Calculated properties

α-cristobalite SiO2(101) surface with 4.9 F atoms per nm² by r2SCAN on r2SCAN+rVV10 geometries -> ε∞,⊥ (thin-slab center, field along the surface normal) 2.2
Mo(CO)6 adsorbed on Mo(111) by detailed balance with unit sticking on optB88-vdW//rev-vdW-DF2 (remark: the same calculation in rev-vdW-DF2 missed its lab check on binding energies) -> log₁₀ of the desorption rate coefficient in s⁻¹ at 200 °C -24.3, log₁₀ of the desorption rate coefficient in s⁻¹ at 300 °C -16.6, log₁₀ of the desorption rate coefficient in s⁻¹ at 400 °C -11.2
amorphous indium gallium oxide with an atomic In:Ga ratio of 1:5, O atom (bonded to 3 Ga; 3.33 Å from the defect) at an O vacancy holding two H (charge 0; as two H on metals; the missing O was bonded to 1 In and 3 Ga; nearest metals Ga at 2.1 Å, Ga at 2.1 Å, In at 2.3 Å, Ga at 2.8 Å and In at 3.5 Å) by LAK on r2SCAN geometries (remark: such values missed their lab check; a learned potential made the glass) -> ¹⁷O QCC (C_Q) 5.19 MHz
Si substituting for Mo at the coincidence interface of tetragonal MoSi2(110) with TiN(001), single antisite per 1.06 nm², domain-matched 6:12 in surface cells, rotated 1.7°, residual strain of 2.7% and -3.8% in the TiN by DFT-r2SCAN (remark: this method missed its lab check; an idealized interface, with no sites tried inside the TiN) -> antisite-induced change in W_sep per atom, Rice–Wang thermodynamic model, antisite on the TiN fracture surface (negative if embrittling) 0.08 eV, ΔW_sep per area (antisite on the TiN fracture surface) 0.01 J/m²
clean RuAl(110), C atom (bonded to 2 H and 2 C; one of 2 alike) of intact adsorbed BuSH, adsorbate coverage of 1.00 per nm² by r2SCAN on r2SCAN+rVV10 geometries (remark: at best metastable, as a reacted form is lower; the hole is probably overscreened in this small cell; a charge-transfer final state, so the main line may lie higher) -> Bader charge of C with the core hole (hole charge included) -1.06 e, gain in QTAIM electron population of the adsorbate due to the core hole (exaggerates the charge transfer) 0.46
interstitial H near the interface of amorphous HfO2 on amorphous In3GaZn2O8, 3.0 Å into the amorphous In3GaZn2O8 from interface 1, bonded to 1 O at charge +1, bonded to 1 Hf + 1 Zn at charge -1 by TASK (remark: one site in one model; one charge is only metastable; the same calculation in HSE06 missed its lab check) -> Et − Ev (+1/0), a-In3GaZn2O8 4.46 eV
gas-phase reaction Al(C2H5)2(EtCp) → AlH(C2H5)(EtCp) + C2H4 by PBE0-D3(BJ) (remark: the same calculation in ωB97M-V missed its lab check on main-group barriers) -> ΔH‡_298 (single step) 156.8 kJ/mol, ΔS‡(298 K, 1 bar), single step -3 J/(mol K)
α-Al2O3, complex of C substituting for Al and F substituting for O, charge 0, C1 symmetry, local vibrational mode: the highest of 2 by DFT-r2SCAN (remark: its lab check passed, but had no case like this) -> mode frequency (harmonic) 979 cm^-1, harmonic LVM frequency (defect carbon as ¹³C instead of ¹²C) 951 cm^-1
zinc-blende GaAs in F-43m, Cl on As's site, charge +1, spin 1/2, about C3v symmetry, nucleus: As with 4 Ga at 2.44 to 2.45 Å, 10.19 Å from the atom with the most spin, mean of 3 alike by r2SCAN on HSE06 geometries (remark: this charge is never the stable one; the isotropic part lacks core polarization; in a test radical the isotropic part was over 25% off the all-electron value) -> Fermi contact hyperfine constant of ⁷⁵As 14.9 MHz, ⁷⁵As anisotropic hyperfine constant b (A∥ = a + 2b) 0.32 MHz
hcp Ru in P6_3/mmc, no. 194, substitutional Sn by DFT-r2SCAN (remark: the same calculation in PBEsol missed its lab check) -> P_min, lowest principal value of the elastic dipole tensor Pij (P > 0 for expansion) 10.8 eV, intermediate eigenvalue of the elastic dipole tensor (positive for lattice expansion) 10.8 eV, largest eigenvalue of the defect force-dipole tensor (positive when the defect expands the lattice) 16.4 eV
β-Ga2O3 in C2/m, Mn on Ga's site, charge 0, spin 2, on the Ga site with 6 O at a mean 2.00 Å, about C1 symmetry, nucleus: Mn with 6 O at 1.92 to 2.21 Å, part of the defect and with the most spin by PBEsol on HSE06 geometries -> site spin magnetisation (Voronoi-cell integration) 3.615 electrons
gas-phase reaction ScCp2Br → ScCp2 + Br by a collision-limit estimate on r2SCAN-D4//PBE0-D3(BJ) (remark: not checked against measurements) -> log10 of the upper limit to the high-pressure-limit rate constant (s⁻¹) at 200 °C -30.2, log10 of the upper limit to the high-pressure-limit rate constant (s⁻¹) at 300 °C -22.0, log10 of the upper limit to the high-pressure-limit rate constant (s⁻¹) at 400 °C -16.2
rocksalt Al0.67Sc0.33N co-doped with 2.08% Ca on the cation sublattice and 2.08% O on the anion sublattice, fully relaxed, single Al31Sc16CaN47O SQS by DFT-r2SCAN (remark: not checked against measurements) -> a 4.238 angstrom
amorphous InGaZnO4 of low density (5.24 g/cm³), Ga atom (with a share of the trapped electrons; neighbours O at 1.88, 1.90 and 1.96 Å; nearest metal Zn at 2.51 Å; 1.62 Å from the defect) at an O vacancy (charge 0; the missing O was bonded to 2 In, 1 Ga and 1 Zn; nearest metals Ga at 1.6 Å, Zn at 1.7 Å, In at 2.5 Å, In at 3.2 Å and Ga at 3.8 Å) by DFT-r2SCAN (remark: a learned potential made the glass) -> defect-induced increase in the s-electron population of the atom's sphere 0.09
Si substituting for Mo at the asymmetric 60° grain boundary (-9 3 4)/(-5 -1 20) in C11b MoSi2, lowest arrangement found, 1.66 antisite atoms per nm² by LAK + Landauer transport (remark: the same calculation in r2SCAN missed its lab check on pure metals' clean boundaries; includes any change in the boundary's own structure; sensitive to the cell, as the crystal has few channels; may not be converged) -> ΔRA relative to the clean boundary 102.3 fΩ m²
reaction Ir(EtCp)(cod)* → Ir(EtCp)* + cod* on Ir(111) precovered with 5.0 O per nm², 1.61 nm² cell, cod: 1,5-cyclooctadiene by harmonic transition-state theory on RPBE//rev-vdW-DF2 (remark: the barrier may be too high, as the path starts above the reactants' lowest state; DFT didn't follow the whole path; may be too fast, as any rise to the separated fragments isn't counted) -> base-10 logarithm of the forward reaction rate constant in s⁻¹ at 200 °C -13.4, base-10 logarithm of the forward reaction rate constant in s⁻¹ at 300 °C -8.8, base-10 logarithm of the forward reaction rate constant in s⁻¹ at 400 °C -5.5
a-In–Ga–Zn–O with cation ratio In:Ga:Zn = 1:4:1, O atom (bonded to 2 In, 1 Ga and 1 Zn; 3.62 Å from the defect) at an O vacancy (charge 0; the missing O was bonded to 3 Ga; nearest metals Ga at 1.5 Å, Ga at 1.7 Å, Ga at 2.3 Å, Ga at 3.1 Å and Zn at 3.1 Å) by DFT-r2SCAN (remark: not checked against measurements; a learned potential made the glass; with the core hole its sign may differ) -> initial-state O 1s core-level shift (CLS) from the mean O binding energy in the defect-free film 0.11 eV, initial-state chemical shift of the O 1s XPS binding energy from the same atom's defect-free value -0.12 eV
monoclinic ZrO2 in P2_1/c, no. 14, complex of Cl substituting for O and F substituting for O, most stable geometry for each charge state by DFT-HSE06 (remark: not checked against measurements) -> defect relaxation volume in charge state +2 at EF = E_VBM 5.3 Å^3, trace of the relaxation volume tensor for q = +2, EF at the CBM 4.1 Å^3, sensitivity of the defect formation energy to biaxial tensile strain in the (001) plane, charge state +2, electron chemical potential at the VBM -189 meV/%, strain derivative of the defect formation energy under uniaxial tension along [100], charge state +2, Fermi level at the VBM 43 meV/%
SiH2 on tetragonal WSi2(112) with Si termination by rev-vdW-DF2 -> shortest adsorbate-surface Si-Si bond length 2.27 angstrom, nearest surface W distance from adsorbate Si 2.61 angstrom, r(Si–H) within the adsorbate 1.50 angstrom
electron-induced heterolytic cleavage BF(NH2)2 → B(NH2)2⁺ + F⁻ in the gas phase by ωB97M-V//ωB97X-D3(BJ) (remark: not checked against measurements) -> minimum energy thermochemically required for the reaction at 0 K 9.59 eV
isolated Rh adatom on Rh(111) with in-surface Ag at a concentration of 1/4 ML by transition-state theory on RPBE with PBEsol's prefactor (remark: not checked against measurements; functionals disagree on its spin; the added element's arrangement is assumed; the prefactor is assumed, and may be tenfold off) -> per-path rate constant for adatom exchange with a surface atom at 25 °C 7.5e-09 s⁻¹, per-path rate constant for adatom exchange with a surface atom at 100 °C 9.8e-05 s⁻¹, per-path rate constant for adatom exchange with a surface atom at 250 °C 4.8 s⁻¹, per-path rate constant for adatom exchange with a surface atom at 400 °C 1900 s⁻¹
clean AlN(10-10), etch step *NH2 + *NH → *N + NH3(g) (NH3 forming from NH2 and a neighbouring NH; once the site has reacted with 3 HF), in-plane supercell area: 0.93 nm2 by r2SCAN+rVV10 (remark: the initial surface may have a lower form) -> ZPE correction to the activation energy -0.15 eV, ZPE correction to the reaction energy with products fully separated -0.15 eV
monoclinic (P21/c) Hf0.5Zr0.5O2 with Lu on 12.5% of the cation sites and Nb on 12.5% of the cation sites, stress-free, one quasi-random Hf12Zr12Lu4Nb4O64 cell by r2SCAN+rVV10 -> Z*(Lu), mean 3.86 e, Z*(Hf), mean 5.25 e, Z*(Zr), mean 5.30 e, Z*(Nb), mean 6.24 e, Z*(O), mean -2.61 e
amorphous HfO2 surface at a coverage of 6.7 OH per nm², surface O atom (bonded to 3 Hf; 3.8 Å below the adsorbate-free surface's top heavy atom) beside intact adsorbed MoOCl4, adsorbate coverage of 0.84 per nm² by r2SCAN+rVV10 (remark: one small patch, and a learned potential made the glass; at best metastable, as a reacted form is lower; a bond of the surface opens) -> shortest O–Hf bond length 1.97 angstrom, longest O–Hf bond length 2.23 angstrom